formula & functional & remark & net atomic charge of Re from Bader analysis, charge state 0 [e] & μ$_{spin}$, net, at charge -1 [μB] & d(Re–S) to the nearest neighbour at q = -1 [Å] & net atomic charge of Re from Bader analysis, charge state -1 [e] & μ$_{spin}$, net, at charge -2 [μB] & d(Re–S) to the nearest neighbour at q = -2 [Å] \\
\hline
substitutional defect Re_Hf in an unsupported 1T-HfS$_{2}$ sheet one monolayer thick & HSE06 & such sites, shapes and spins missed their lab check & 1.42 & 2 & 2.46 & 1.19 & 1 & 2.43 \\